MgCa<sub>2</sub>S<sub>3</sub> (100) [Immm], 11.6 Å film by WC → specific surface energy 1.07 J m-2